First-principles data

| Crystal | System | Theory | Remark | Result |
|---|---|---|---|---|
| bare Mo(110) | reaction Mo(CO)6 → Mo(CO)6* (between the inhibitors) at a full inhibitor layer of (dimethylamino)trimethylsilane (bound by SiMe3(NMe2) → SiC5H14N* + ½ H2; 2.0 per nm²), 1.54 nm² cell | rev-vdW-DF2//r2SCAN+rVV10 | not checked against measurements; the inhibitors move aside, over an unknown barrier; the top may be a constrained point on the way into the layer | E_TS − E(separated reactants) 0.58 eV |
| a-InZnO (In:Zn = 1:3) | O atom (neighbours Zn at 1.97 Å (which has 4 O), Zn at 1.98 Å (4 O), In at 2.09 Å (5 O), Zn at 2.37 Å (4 O); 2.52 Å from the defect) at an O vacancy holding one H (charge +1; as H on metal; the missing O was bonded to 1 In and 3 Zn; nearest metals Zn at 1.9 Å, Zn at 2.0 Å, In at 2.3 Å, Zn at 2.4 Å and Zn at 3.1 Å) | LAK on r2SCAN geometries | such values missed their lab check; a learned potential made the glass | ¹⁷O quadrupole coupling constant (C_Q) 3.72 MHz; EFG tensor asymmetry 0.66 |